First-principles data

| crystal | space group | case | theory | result | lab value |
|---|---|---|---|---|---|
| orthorhombic MnNiSi | - | - | r2SCAN meta-GGA | density 6.55 g/cm³; energy above competing phases -71 meV/atom; cohesive energy 4.70 eV/atom; states at Fermi level 0.25 per eV per atom | - |
| Ba2P7Br | P21/m | - | r2SCAN meta-GGA | density 3.61 g/cm³; energy above competing phases -23 meV/atom; cohesive energy 3.85 eV/atom | - |
| monoclinic calcium pyroniobate | - | - | r2SCAN meta-GGA | density 4.49 g/cm³; energy above competing phases -20 meV/atom; cohesive energy 6.56 eV/atom | density 4.39 g/cm³ |
| Nb4HSe8 | P63/mmc | - | r²SCAN+rVV10 | density 6.20 g/cm³; cohesive energy 4.90 eV/atom | - |
| Y7Cu16BeO32 | P1, no. 1 | - | HSE06 hybrid DFT | density 5.94 g/cm³ | - |
| Ti2WC2N | P63/mmc, no. 194 | - | r2SCAN meta-GGA | density 8.86 g/cm³; energy above competing phases 41 meV/atom; cohesive energy 7.25 eV/atom; states at Fermi level 0.50 per eV per atom | - |
| MgPa2O6 | P-31m, no. 162 | - | r2SCAN meta-GGA | density 7.56 g/cm³; energy above competing phases 263 meV/atom; cohesive energy 6.87 eV/atom | - |
| ZrGe | Fm-3m | - | DFT (PBEsol) | density 6.87 g/cm³; energy above competing phases 94 meV/atom; states at Fermi level 0.23 per eV per atom | - |
| CsSc8Ge4N3 | P4/mmm, no. 123 | - | r2SCAN meta-GGA | density 4.16 g/cm³; energy above competing phases 223 meV/atom; cohesive energy 5.04 eV/atom; states at Fermi level 0.42 per eV per atom | - |
| Sm2Ta2O7Cl2 | C2/m | - | r2SCAN meta-GGA | density 7.48 g/cm³; energy above competing phases -14 meV/atom | - |
| LiZr3Au2N | Fd-3m, no. 227 | - | r2SCAN meta-GGA | density 9.90 g/cm³; energy above competing phases 42 meV/atom; cohesive energy 5.26 eV/atom; states at Fermi level 0.61 per eV per atom | - |
| Sn3Nb7O20 | C2/c, no. 15 | - | r2SCAN meta-GGA | density 5.68 g/cm³; energy above competing phases 15 meV/atom; cohesive energy 6.32 eV/atom; states at Fermi level 0.14 per eV per atom | - |
| BaAu2SnSe4 | P-421c, no. 114 | - | r2SCAN meta-GGA | density 6.82 g/cm³; energy above competing phases 24 meV/atom; cohesive energy 3.61 eV/atom | - |
| La3AsTe3 | P213, no. 198 | - | r2SCAN meta-GGA | density 6.62 g/cm³; energy above competing phases 32 meV/atom; cohesive energy 4.91 eV/atom | - |
| Cs2HfTe3 | P21/c, no. 14 | - | r²SCAN+rVV10 | density 5.63 g/cm³; energy above competing phases -22 meV/atom; cohesive energy 3.85 eV/atom | - |
| NaSr4SnSe2S2 | Pmmn | - | r2SCAN meta-GGA | density 4.00 g/cm³; energy above competing phases 42 meV/atom; cohesive energy 4.20 eV/atom | - |
| BaAg3Al2 | Cmcm, no. 63 | - | r2SCAN meta-GGA | density 6.36 g/cm³; energy above competing phases -15 meV/atom; cohesive energy 3.26 eV/atom; states at Fermi level 0.45 per eV per atom | - |
| Zr6GeN2Te | Pmmn | - | DFT (PBEsol) | density 7.54 g/cm³; energy above competing phases 3 meV/atom; states at Fermi level 0.34 per eV per atom | - |
| LaBiMnO6 | P-31c, no. 163 | - | r2SCAN meta-GGA | density 6.64 g/cm³; energy above competing phases 16 meV/atom; cohesive energy 5.07 eV/atom | - |
| Rh3TlAl2 | P4/mmm, no. 123 | - | DFT (PBEsol) | density 10.77 g/cm³; energy above competing phases 36 meV/atom; states at Fermi level 0.32 per eV per atom | - |
| FeCo7Al17Ge3 | Amm2, no. 38 | - | r2SCAN meta-GGA | density 4.99 g/cm³; energy above competing phases 51 meV/atom; cohesive energy 4.26 eV/atom; states at Fermi level 0.23 per eV per atom | - |
| Mg4Ir7Ge6 | Im-3m | - | r2SCAN meta-GGA | density 11.78 g/cm³; energy above competing phases -23 meV/atom; cohesive energy 5.18 eV/atom; states at Fermi level 0.41 per eV per atom | - |
| K2Zr6O4N5 | C2/m, no. 12 | - | r2SCAN meta-GGA | density 5.09 g/cm³; cohesive energy 6.46 eV/atom; states at Fermi level 0.266 per eV per atom | - |
| UCr4C4 | I4/m | - | DFT (PBEsol) | density 8.94 g/cm³; energy above competing phases 7 meV/atom; states at Fermi level 0.91 per eV per atom | - |
| Cs6AgI5 | P-3m1, no. 164 | - | r²SCAN+rVV10 | density 4.63 g/cm³; energy above competing phases 32 meV/atom; cohesive energy 2.73 eV/atom | - |
| Zn7PtTa16O48 | C2/m, no. 12 | without spin polarization | r²SCANh | density 8.67 g/cm³ | - |
| Fe2GaTe | P-62m, no. 189 | - | r2SCAN meta-GGA | density 6.22 g/cm³; energy above competing phases 362 meV/atom; cohesive energy 3.47 eV/atom; states at Fermi level 0.39 per eV per atom | - |
| ordered Hg0.8Cd0.2Se | I-4m2, no. 119 | - | r²SCAN+rVV10 | density 7.53 g/cm³; energy above competing phases 22 meV/atom; cohesive energy 2.11 eV/atom | - |
| La3InO6 | P21/c | - | r2SCAN meta-GGA | density 6.65 g/cm³; energy above competing phases 74 meV/atom; cohesive energy 6.29 eV/atom | - |
| V3AuC2 | P2/m, no. 10 | - | r2SCAN meta-GGA | density 9.12 g/cm³; energy above competing phases 41 meV/atom; cohesive energy 5.94 eV/atom; states at Fermi level 0.62 per eV per atom | - |
| MgTa2O6 (magnesium tantalate) | P321, no. 150 | - | r2SCAN meta-GGA | density 8.09 g/cm³; energy above competing phases 20 meV/atom; cohesive energy 6.97 eV/atom | - |
| NaIn2Ga | Pnma, no. 62 | - | r²SCAN+rVV10 | density 5.66 g/cm³; energy above competing phases 21 meV/atom; cohesive energy 2.53 eV/atom; states at Fermi level 0.33 per eV per atom | - |